initially bare HfN(100), after adsorbing 2.5 F per nm² (0.81 nm² cell) was studied in rev-vdW-DF2//r2SCAN+rVV10, where its E_vac − E_F equals 4.04 eV and its Δφ vs. the unmodified surface equals 1.20 eV.

Within RPBE on rescaled r2SCAN geometries, a freestanding 1.88 nm (101) film of Al3Hf in I4/mmm (Al3Ti-type (D022), 21 atomic planes, Al termination on both sides, truncated 0.90 Å above the next Al layer) (remark: this method missed its lab check on elements' work functions; partly reconstructed from the ideal cut) is found to have an electron work function of 4.06 eV.

Within PBEsol on rescaled r2SCAN geometries, a free-standing 1.17 nm thick (101) film of Ta2Si in I4/mcm (18 atomic layers, both faces Ta-terminated and cut 0.34 Å above the next Si layer) (remark: this method missed its lab check on elements' work functions) is found to have an electron work function of 4.09 eV.

Within GGA-PBEsol, a free-standing 0.68 nm thick (111) film of Pt in Fm-3m (3 atomic layers, with 7.5 Cl atoms/nm² adsorbed in an ordered layer on the top face) (remark: this method missed its lab check on elements' work functions) is found to have an electron work function W, mean of the top and bottom sides of 5.64 eV.

SiCl* on Si/Ti-terminated Ti5Si3(0001) (slab cell with a surface area of 1.44 nm²) was studied in rev-vdW-DF2, where its eΦ at an adsorbate coverage of 8.3 per nm² equals 5.59 eV, its average Bader charge per adsorbate at a coverage of 8.3 nm⁻² equals -0.43 e, its eΦ at an adsorbate coverage of 10.4 per nm² equals 5.51 eV and its average Bader charge per adsorbate at a coverage of 10.4 nm⁻² equals -0.26 e.

A freestanding 1.24 nm (111) film of nickel disilicide (NiSi2) in Fm-3m (12 atomic planes, both surfaces ending in Si 0.78 Å above the adjacent Ni plane as cut, ordered N overlayer adsorbed on the upper surface at a coverage of 8 atoms nm⁻²) was studied in RPBE on rescaled r2SCAN geometries (remark: this method missed its lab check on elements' work functions), where its electron work function W, mean of the top and bottom sides equals 5.40 eV.

initially bare CoSi2(111), ending in a Si-Co-Si trilayer, after adsorbing 0.9 O per nm² (1.10 nm² cell) was studied in RPBE//r2SCAN+rVV10, where its E_vac − E_F equals 5.20 eV and its Δφ vs. the unmodified surface equals 0.15 eV.

initially bare Ru(10-10), after adsorbing 8.7 Br per nm² (0.92 nm² cell) was studied in rev-vdW-DF2//r2SCAN+rVV10 (remark: r2SCAN+rVV10 missed its lab check on level shifts; r2SCAN+rVV10's magnetism here may be an artefact), where its E_vac − E_F equals 4.59 eV and its Δφ vs. the unmodified surface equals -0.43 eV.

Within r²SCAN, a free-standing 0.45 nm diameter [100] nanowire of ZrN in Fm-3m (6 atoms per repeat, as Zr3N3) (remark: this method missed its lab check on elements' work functions; magnetic here, unlike the bulk, perhaps spuriously) is found to have an electron work function of 2.62 eV.

Within PBEsol on rescaled r2SCAN geometries, a freestanding 3.9 nm (100) film of PtAl in P2_13 (32-atomic-layer slab, Al/Pt termination on both sides, each cut 0.92 Å above the adjacent Al/Pt layer) (remark: this method missed its lab check on elements' work functions) is found to have an electron work function of 4.57 eV.

Br-adsorbed Ir(100) (θ = 13.6 Br/nm², initially adsorbate-free surface) (1.18 nm² slab cell) was studied in rev-vdW-DF2//r2SCAN+rVV10 (remark: a rebuilt layer, which a real surface needn't reach; r2SCAN+rVV10 missed its lab check on level shifts), where its E_vac − E_F equals 5.95 eV and its Δφ vs. the unmodified surface equals 0.15 eV.

Within RPBE on rescaled r2SCAN geometries, a freestanding 2.31 nm (111) film of titanium monoaluminide (TiAl) in P4/mmm (orientation relative to the four-atom cell axes, thickness of 10 atomic planes) (remark: this method missed its lab check on elements' work functions) is found to have an electron work function of 4.20 eV.